gas-phase reaction SiMe3(CF3) → SiMe3 + CF3; PBE0-D3(BJ); R(Si-C_LG) in the reactant, LG = leaving group: 1.939 Å; total Mayer-Wiberg bond order to the leaving ligand: 0.79; relaxed force constant of the bond that breaks: 251 N/m; q_Bader(leaving ligand) in the reactant: -0.78 e; D_e to unrelaxed fragments: 400 kJ mol⁻¹
gas-phase reaction SiEt(OMe)3 → Si(OMe)3 + Et; PBE0-D3(BJ); R(Si-C_LG) in the reactant, LG = leaving group: 1.854 Å; total Mayer-Wiberg bond order to the leaving ligand: 0.82; relaxed force constant of the bond that breaks: 301 N/m; q_Bader(leaving ligand) in the reactant: -0.69 e; D_e to unrelaxed fragments: 425 kJ mol⁻¹
the gas-phase reaction SiMe2 → SiMe + Me; PBE0-D3(BJ); R(Si-C_LG) in the reactant, LG = leaving group: 1.896 Å; total Mayer-Wiberg bond order to the leaving ligand: 0.97; relaxed force constant of the bond that breaks: 244 N/m; q_Bader(leaving ligand) in the reactant: -0.71 e; D_e to unrelaxed fragments: 352 kJ mol⁻¹
gas-phase reaction SiH3(CH2tBu) → SiH3 + CH2tBu; PBE0-D3(BJ); R(Si-C_LG) in the reactant, LG = leaving group: 1.881 Å; total Mayer-Wiberg bond order to the leaving ligand: 0.94; relaxed force constant of the bond that breaks: 273 N/m; q_Bader(leaving ligand) in the reactant: -0.67 e; D_e to unrelaxed fragments: 397 kJ mol⁻¹
gas-phase reaction SiMe3(iBu) → SiMe3 + iBu; PBE0-D3(BJ); R(Si-C_LG) in the reactant, LG = leaving group: 1.888 Å; total Mayer-Wiberg bond order to the leaving ligand: 0.88; relaxed force constant of the bond that breaks: 269 N/m; q_Bader(leaving ligand) in the reactant: -0.70 e; D_e to unrelaxed fragments: 407 kJ mol⁻¹
gas-phase reaction SiH3Et → SiH3 + Et; PBE0-D3(BJ); R(Si-C_LG) in the reactant, LG = leaving group: 1.876 Å; total Mayer-Wiberg bond order to the leaving ligand: 0.94; relaxed force constant of the bond that breaks: 280 N/m; q_Bader(leaving ligand) in the reactant: -0.67 e; D_e to unrelaxed fragments: 392 kJ mol⁻¹
gas-phase reaction SiMe3Et → SiMe3 + Et; PBE0-D3(BJ); R(Si-C_LG) in the reactant, LG = leaving group: 1.883 Å; total Mayer-Wiberg bond order to the leaving ligand: 0.88; relaxed force constant of the bond that breaks: 275 N/m; q_Bader(leaving ligand) in the reactant: -0.70 e; D_e to unrelaxed fragments: 403 kJ mol⁻¹
gas-phase reaction SiMe3(OtBu) → SiMe2(OtBu) + Me; PBE0-D3(BJ); R(Si-C_LG) in the reactant, LG = leaving group: 1.873 Å; total Mayer-Wiberg bond order to the leaving ligand: 0.85; relaxed force constant of the bond that breaks: 281 N/m; q_Bader(leaving ligand) in the reactant: -0.72 e; D_e to unrelaxed fragments: 426 kJ mol⁻¹
gas-phase reaction SiMe2Cl2 → SiMeCl2 + Me; PBE0-D3(BJ); R(Si-C_LG) in the reactant, LG = leaving group: 1.850 Å; total Mayer-Wiberg bond order to the leaving ligand: 0.89; relaxed force constant of the bond that breaks: 305 N/m; q_Bader(leaving ligand) in the reactant: -0.67 e; D_e to unrelaxed fragments: 425 kJ mol⁻¹
gas-phase reaction Si(iBu)(NMe2)3 → Si(NMe2)3 + iBu; PBE0-D3(BJ); R(Si-C_LG) in the reactant, LG = leaving group: 1.878 Å; total Mayer-Wiberg bond order to the leaving ligand: 0.83; relaxed force constant of the bond that breaks: 273 N/m; q_Bader(leaving ligand) in the reactant: -0.71 e; D_e to unrelaxed fragments: 418 kJ mol⁻¹